According to DFT-PBEsol, the (11-20) facet of AlBN2 (P3m1) (5.7 Å thick film) has an ionization potential of 5.11 eV.

Measurements on HfO2 (phase not stated) find an electron affinity of 2.7 eV. At the PBE0@PBE level, the (100) facet of tetragonal hafnia (9.0 Å thick film) shows an electron affinity of 1.15 eV.

According to DFT-PBE, Sb4SeTe5 (Cm) has a volume of 33.5 Å³ per atom.

According to DFT-r2SCAN, the (010) surface of Al2InGaTe3Se (Immm) (11.7 Å film) has a density of states within about 0.2 eV of the Fermi level of 0.388 states/eV per atom.